Simulation summary

| Formula | System | Theory | Remark | Length of the Ru–O bond [Å] | Minimum bond distance r_min(Ru–Ru) [Å] | Longest Ru–Ru bond length [Å] | Ru(surface)-Si(adsorbate) bond distance [Å] |
|---|---|---|---|---|---|---|---|
| Ru(0001) with a quarter monolayer of atomic oxygen adsorbed at hcp hollows in a (2×2) arrangement | surface Ru atom (bonded to O and 9 Ru, and to Si of the adsorbate; 1.0 Å below the adsorbate-free surface's top heavy atom; one of 2 alike) beside intact adsorbed SiH3, adsorbed at an areal density of 0.99/nm² | r2SCAN+rVV10 | at best metastable, as a reacted form is lower | 2.05 | 2.57 | 2.85 | 2.45 |